the (010) LaPt surface (Cmcm) was studied in r²SCAN, where its surface energy equals 0.8 J/m².
the (10-2) ZnCo<sub>2</sub>O<sub>4</sub> surface (P2/m) (non-spin-polarized) was studied in r²SCAN, where its surface energy equals 1.4 J/m².
Within r2SCAN+rVV10, the (101) surface of Sr2AuTe (Cmcm) is found to have a surface energy of 0.5 J/m².
the (110) NaGeNbO<sub>5</sub> surface (P2<sub>1</sub>/c) was studied in r2SCAN+rVV10 (remark: perhaps lowered by a distortion), where its surface energy equals 1.1 J/m².
Within r²SCAN, the (02-21) Cs<sub>2</sub>Rb<sub>3</sub>KTa<sub>2</sub>O<sub>8</sub> surface (R3) is found to have a surface energy of 0.3 J/m².
the (10-13) Li<sub>5</sub>MgHf<sub>18</sub>N<sub>24</sub> surface (P-3m1) was studied in r²SCAN, where its surface energy equals 1.9 J/m².
Within r²SCAN, the (103) Y<sub>2</sub>O<sub>2</sub>Te surface (I4/mmm) is found to have a surface energy of 0.8 J/m².
Within r²SCAN, the (010) surface of Ca7Pd3O12 (C2) (remark: may be polar) is found to have a surface energy of 1.1 J/m².
When SiC (phase not stated) is measured, the mean surface energy is 2.8 J/m² (ceramic). Within r²SCAN, the (11-20) 4H-SiC surface (P6<sub>3</sub>mc) is found to have a surface energy of 3.0 J/m².
Within r²SCAN, the (101) NiCuAl<sub>4</sub> surface (P4/mmm) (non-spin-polarized) is found to have a surface energy of 1.5 J/m².
Within PBEsol, the (01-11) surface of Ta9C5 (R-3m) is found to have a surface energy of 2.8 J/m².
Within r²SCAN, the (001) surface of PrRe2Al2C (P4/mmm) (another cut) is found to have a surface energy of 1.6 J/m².
Within r²SCAN, the (001) GeO<sub>2</sub> surface (P2/m) is found to have a surface energy of 0.9 J/m².
the (213) Pd<sub>4</sub>Ag<sub>3</sub>Cd surface (I4/mmm) was studied in PBEsol, where its surface energy equals 1.5 J/m².
Within r²SCAN, the (100) VW<sub>3</sub> surface (Pm-3n) is found to have a surface energy of 3.4 J/m².
the (100) KMgPO<sub>4</sub> surface (Pna2<sub>1</sub>) (alternative slab cut) was studied in r²SCAN (remark: may be polar), where its surface energy equals 1.2 J/m².